DFT results

PBEsol run on Al₄PtAg₅La₂ (Cmmm, orthorhombic) finished: near-Fermi-level density of states (DOS, window half-width ≈ 0.4 eV) = 0.577 states/eV per atom, G_H = 38.45 GPa, E_VRH = 102.0 GPa, ω_max(Γ) of the simulation cell = 313.2 cm^-1, ΔE_mix vs. P6/mmm LaAg₃Al₂ and P6/mmm LaPt₃Al₂ = 11.81 meV per atom, Poisson's ratio from the Hill-averaged bulk and shear moduli = 0.327
HSE06 run on AuAg₉ (P4/mmm, tetragonal) finished: heat of formation = -0.01 eV atom⁻¹
PET-OMAD-S (machine-learned potential) run on NbK₂SbO₆ (Fm3̄m, cubic) finished: incompressibility = 166 GPa
r2SCAN run on Mg₅S₄Te (I4̄m2, tetragonal), +1% (001) biaxial strain finished: lowest optical-branch frequency at the BZ center (negative for an imaginary mode) = 55.75 cm^-1, average ε_∞ = 4.087, long-wavelength refractive index n_∞ averaged over polarisation directions = 2.022, birefringence n_∥ − n_⊥ relative to the optic axis = -0.005
HSE06 run on Pb₄SiGe₃ (P3m1, trigonal), -0.75% (101̄0) biaxial strain finished: average volume per atom = 30.8 Å³/atom
PBEsol run on HgNa₂Cs₂P₂ (R3̄m, rhombohedral) finished: average volume per atom = 34.7 Å³/atom
MACE-MPA-0 (machine-learned potential) run on Cu₂Ni₃Y (P6/mmm, hexagonal), +1.5% (0001) biaxial strain finished: E(ε) − E(0) = 4.714 meV per atom, average in-plane stress (tensile positive) = 3.466 GPa
rev-vdW-DF2 run on gamma-InSe, under uniaxial strain of -1.5% in the [11̄00] direction finished: E(ε) − E(0) = 1.180 meV per atom, σ (uniaxial, tension positive) = -0.788 GPa
LDA run on Ge₃SeTe₂ (P3m1, trigonal) (remark: without LO-TO splitting) finished: highest Γ-point phonon frequency = 190 cm^-1
HSE06 run on 27R-SiC, uniaxially strained by +3% along [11̄00], zero transverse strain finished: mean nearest-neighbour (NN) spacing = 1.894 Å, shortest bond length from Si to its first coordination sphere = 1.892 Å, maximum distance from Si to its first-shell neighbors = 1.920 Å
r2SCAN+D3(BJ) run on Zr₂STe₃ (Cm, monoclinic) finished: density ρ = 5.646 g/cc, mean nearest-neighbour (NN) spacing = 2.728 Å, average distance from Te to its 3 nearest neighbors = 2.906 Å
r2SCAN+SOC run on Zn₃PBrI₂ (Pm, monoclinic) finished: heat of formation = -0.71 eV atom⁻¹
MACE-MPA-0 (machine-learned potential) run on TiAg₂ZnS₄ (I4̄, tetragonal) finished: incompressibility = 53 GPa
rVV10 run on Sn2TiS2Se4 (P-3m1), -1.5% biaxial strain in the (0001) plane finished: average volume per atom = 24.2 Å³/atom
PBEsol run on Ag₂CuAu₃ (C2/m, monoclinic) (remark: without LO-TO splitting) finished: highest Γ-point phonon frequency = 179 cm^-1
PBEsol run on Mg2Hf2As3P (Pm) finished: heat of formation = -0.80 eV atom⁻¹
r2SCAN run on W₂Si (I4/mcm, tetragonal) finished: computed energy gap = 0.00 eV
HISS run on PbAu₃Sr₂ (R3̄m, rhombohedral), lattice parameters set to Sr₂Au₃Ge values (remark: doubtful) finished: near-Fermi-level density of states (DOS, window half-width ≈ 0.2 eV) = 0.341 states/eV per atom
SG4 run on Ge₂BiInTe₅ (Cm, monoclinic) finished: heat of formation = -0.12 eV atom⁻¹
HISS run on GaLaTe₂ (Pmc2₁, orthorhombic) finished: effective mass of electrons = 0.55 m₀
r2SCAN run on GaAg₂Ca (R3̄m, rhombohedral) finished: product of resistivity and electron mean free path in the ab plane = 11.30 10⁻¹⁶ Ω m², out-of-plane (c-axis) ρλ product = 16.39 10⁻¹⁶ Ω m²
PBEsol run on Ba₂SiO₄ (Fddd, orthorhombic), lattice parameters set to Sr₂SiO₄ values finished: lowest optical-branch frequency at the BZ center (negative for an imaginary mode) = -51.11 cm^-1, average ε_∞ = 3.576, long-wavelength refractive index n_∞ averaged over polarisation directions = 1.891; vs lab value: unstrained Ba2SiO4 (Pnma): refractive index 1.81 (at 589 nm, least principal value)
r2SCAN run on Mo₇Ta (I4/mmm, tetragonal) finished: average volume per atom = 15.9 Å³/atom
optPBE-vdW run on NbWSSe3 (P3m1) finished: c33 = 39.97 GPa, c44 = 7.88 GPa, Poisson's ratio from the Hill-averaged bulk and shear moduli = 0.259